Calculated properties

Compound & Space group & Case & Method & Remark & Result \\
\hline
wurtzite AlN & P63mc & Be on Al's site next to Sc on Al's site, charge +1, spin 1, about C1 symmetry, nucleus: N with 3 Al at 1.89 Å, with the most spin & DD-PBE0 on HSE06 geometries & - & isotropic ¹⁴N hfcc 10.5 MHz; ¹⁴N anisotropic hyperfine constant b (A∥ = a + 2b) 17.6 MHz; CQ(¹⁴N) 5.77 MHz; site spin magnetisation (Voronoi-cell integration) 0.763 electrons \\
hexagonal GaN & - & Sc-vacancy pair (Sc_Ga–V_N), charge -1, spin 1, about Cs symmetry, nucleus: N with 4 Ga at 1.94 to 1.99 Å, 4.33 Å from the atom with the most spin, mean of 2 alike & PBEsol on HSE06 geometries & the ground state is unsure & isotropic ¹⁴N hfcc 8.00 MHz; ¹⁴N anisotropic hyperfine constant b (A∥ = a + 2b) 0.87 MHz; CQ(¹⁴N) 0.18 MHz; site spin magnetisation (Voronoi-cell integration) 0.038 electrons \\
BN & F-43m & Mg on B's site next to a vacancy of B, charge -1, spin 1/2, about C1 symmetry, nucleus: N with 4 B at 1.55 to 1.58 Å, 2.42 Å from the atom with the most spin & PBEsol on HSE06 geometries & the ground state is unsure & isotropic ¹⁴N hfcc 4.97 MHz; ¹⁴N anisotropic hyperfine constant b (A∥ = a + 2b) 2.09 MHz; CQ(¹⁴N) 0.12 MHz; site spin magnetisation (Voronoi-cell integration) 0.033 electrons \\
beta-Si3N4 & P63/m & interstitial Rh, charge 0, spin 1/2, about C1 symmetry, nucleus: N with 3 Si at 1.75 Å, 2.58 Å from the atom with the most spin & r²SCAN on HSE06 geometries & in a test radical the isotropic part was over 25% off the all-electron value & isotropic ¹⁴N hfcc 8.56 MHz; ¹⁴N anisotropic hyperfine constant b (A∥ = a + 2b) 1.74 MHz \\
HfO2 & Pca21 & N on O's site next to N on O's site, charge -1, spin 1/2, on the O site with 3 Hf at a mean 2.10 Å and the O site with 4 Hf at a mean 2.18 Å, about C1 symmetry, nucleus: N with 4 Hf at 2.08 to 2.17 Å, part of the defect, 2.77 Å from the atom with the most spin & HSE06 & this charge is never the stable one; the electron may be partly the host's own & isotropic ¹⁴N hfcc 8.64 MHz; ¹⁴N anisotropic hyperfine constant b (A∥ = a + 2b) 3.42 MHz; CQ(¹⁴N) 1.19 MHz; asymmetry parameter η 0.30; site spin magnetisation (Voronoi-cell integration) 0.064 electrons; s-orbital spin population in the atom's PAW sphere 0.004 electrons \\
4H-SiC & P6₃mc, #186 & Mg-N pair (Mg_Si–N_C), 4H polytype, charge 0, spin 1/2, on the hexagonal site of C and the quasi-cubic site of Si, about C1 symmetry, nucleus: N with 3 Si at 1.82 to 1.83 Å and 1 Mg at 2.07 Å, part of the defect, 3.48 Å from the atom with the most spin & DD-PBE0 on HSE06 geometries & - & isotropic ¹⁴N hfcc 0.00 MHz; ¹⁴N anisotropic hyperfine constant b (A∥ = a + 2b) 0.55 MHz; CQ(¹⁴N) -2.18 MHz; site spin magnetisation (Voronoi-cell integration) 0.007 electrons \\